At the r²SCAN level, H_i at the tetragonal WSi₂(110)/Ta-terminated WC-type TaN(0001) coincidence-lattice interface (energetically preferred site, 0.71 nm² of interface per solute atom, 4:9 surface cells matched at 0.2°, mismatch strain of 3.1% and 2.3% taken up by TaN) (remark: an idealized interface, with no sites tried inside the TaN) shows a shortest H-Ta distance from the solute of 1.84 Å, a shortest H-Si distance from the solute of 2.30 Å, a shortest H-N distance from the solute of 2.49 Å, a Bader charge of the H solute of -0.59 e and a Voronoi volume of the H solute of 9.5 Å³.